Compound, Symmetry, Case, Method, Remark, Isotropic part of the ¹³⁹La hyperfine tensor [MHz], Anisotropic ¹³⁹La hyperfine coupling constant b (A∥ = a + 2b) [MHz]
A-type La2O3, -, "Mn(La), charge +2, spin 1, about C3v symmetry, nucleus: La with 7 O at 2.35 to 2.73 Å, 4.03 Å from the atom with the most spin, mean of 6 alike", HSE06, hardly checked against measurements for such a metal; the isotropic part lacks core polarization, 0.92, -0.39
alpha-Al2O3, R-3c, "La(Al)–Hf(Al) pair, charge 0, spin 1/2, about C3 symmetry, nucleus: La with 9 O at 2.16 to 2.98 Å, part of the defect, 3.0 Å from the atom with the most spin", DD-PBE0 on HSE06 geometries, hardly checked against measurements for such a metal; the isotropic part lacks core polarization, 19.3, 4.57